DFT results

initially bare monoclinic WO3(001), after replacing 3.7 O per nm² by S, 1.08 nm² cell
functional: r²SCAN+rVV10
remark: from a provisional projection
arithmetic mean of the S-W ICOHP over added S atoms bonded to 1 W: -8.45 eV
average S–W ICOBI of added S atoms coordinated to 1 W: 2.00